Calculated properties

The reaction MgCl2(PMe3)* + 2 H* (on O) → Mg vacancy holding 2 H + MgCl2(PMe3)(g) at a top Mg atom (originally bonded to 5 O) on clean MgO(100) (1.41 nm² cell) was studied in r²SCAN+rVV10 (remark: not checked against measurements; a state may be metastable), where its desorption energy of the etch product equals 3.13 eV.